Simulation summary

the gas-phase dissociation SiCl(NH2) → Si(NH2) + Cl by CCSD(T)//ωB97X-D3(BJ) (remark: not checked against measurements) -> BDE(0 K) 4.47 eV
the gas-phase dissociation AlMe(OSiH3) → Al(OSiH3) + CH3 by r2SCAN-D4//ωB97X-D3(BJ) (remark: not checked against measurements) -> BDE(0 K) 1.51 eV
gas-phase dissociation MoO2Cl2(OMe2) → MoO2Cl(OMe2) + Cl by r2SCAN-D4//ωB97X-D3(BJ) (remark: not checked against measurements) -> BDE(0 K) 3.75 eV
gas-phase dissociation Ru(allyl)I(CO)3 → RuI(CO)3 + allyl by r2SCAN-D4//ωB97X-D3(BJ) (remark: not checked against measurements) -> BDE(0 K) 2.40 eV
gas-phase dissociation BCl2(NEtMe) → BCl(NEtMe) + Cl by r2SCAN-D4//ωB97X-D3(BJ) (remark: not checked against measurements) -> BDE(0 K) 5.00 eV
gas-phase dissociation AlMe2Et → AlMeEt + CH3 by CCSD(T)//ωB97X-D3(BJ) (remark: not checked against measurements) -> BDE(0 K) 3.52 eV
the gas-phase dissociation Se(vinyl)Cl → SeCl + C2H3 by B2GP-PLYP-D3(BJ)//ωB97X-D3(BJ) (remark: not checked against measurements) -> BDE(0 K) 3.03 eV
the gas-phase dissociation AlH3(PH3) → AlH2(PH3) + H by CCSD(T)//ωB97X-D3(BJ) (remark: not checked against measurements) -> BDE(0 K) 3.58 eV
the gas-phase dissociation InMe2(PH3) → InMe(PH3) + CH3 by PBE0-D3(BJ)//ωB97X-D3(BJ) (remark: not checked against measurements) -> BDE(0 K) 1.22 eV
gas-phase dissociation ZnEtBr → ZnEt + Br by r2SCAN-D4//ωB97X-D3(BJ) (remark: not checked against measurements) -> BDE(0 K) 4.08 eV
MoO(OH) → Mo(OH) + O (gas phase) by B2GP-PLYP-D3(BJ)//ωB97X-D3(BJ) (remark: not checked against measurements) -> BDE(0 K) 6.84 eV
gas-phase dissociation PMe2(NEt2) → PMe2 + NEt2 by ωB97M-V//ωB97X-D3(BJ) (remark: not checked against measurements) -> BDE(0 K) 2.95 eV
gas-phase dissociation NiCp(allyl) → Ni(allyl) + Cp by ωB97M-V//ωB97X-D3(BJ) (remark: not checked against measurements) -> BDE(0 K) 3.74 eV
the gas-phase dissociation MgH(OH) → MgH + OH by PBE0-D3(BJ)//ωB97X-D3(BJ) (remark: not checked against measurements) -> BDE(0 K) 4.48 eV
the gas-phase dissociation Nb(O)H → NbH + O by CCSD(T)//ωB97X-D3(BJ) (remark: not checked against measurements; some of this molecule's thresholds have a large triples correction) -> BDE(0 K) 7.76 eV
gas-phase dissociation GeH2MeCl → GeH2Me + Cl by r2SCAN-D4//ωB97X-D3(BJ) (remark: not checked against measurements) -> BDE(0 K) 4.19 eV
AlOI → AlI + O (gas phase) by ωB97M-V//ωB97X-D3(BJ) (remark: not checked against measurements) -> BDE(0 K) 4.28 eV
GeF4(PH3)(g) dissociating to GeF4(g) and PH3(g) by B2GP-PLYP-D3(BJ)//ωB97X-D3(BJ) (remark: not checked against measurements) -> BDE(0 K) 0.10 eV
gas-phase dissociation ScCl2(NHMe) → ScCl2 + NHMe by ωB97M-V//ωB97X-D3(BJ) (remark: not checked against measurements; unsure, as CCSD(T) disagrees) -> BDE(0 K) 4.04 eV
the gas-phase dissociation GaF2(NH2) → GaF(NH2) + F by B2GP-PLYP-D3(BJ)//ωB97X-D3(BJ) (remark: not checked against measurements) -> BDE(0 K) 5.42 eV
SiClBrI2 → SiClI2 + Br (gas phase) by ωB97M-V//ωB97X-D3(BJ) (remark: not checked against measurements) -> BDE(0 K) 3.67 eV
gas-phase dissociation AcOtBu → (CH3)3COCO + CH3, parent molecule: tert-butyl acetate by PBE0-D3(BJ)//ωB97X-D3(BJ) (remark: not checked against measurements) -> BDE(0 K) 3.85 eV
gas-phase dissociation Si(nPr)Cl3 → Si(nPr)Cl2 + Cl by CCSD(T)//ωB97X-D3(BJ) (remark: not checked against measurements) -> BDE(0 K) 4.80 eV
gas-phase dissociation Rh(hfac) → Rh + hfac, hfac: hexafluoroacetylacetonato by B2GP-PLYP-D3(BJ)//ωB97X-D3(BJ) (remark: not checked against measurements; a ground state's spin is unsure; an atom's spin-orbit lowering may be too small) -> BDE(0 K) 3.88 eV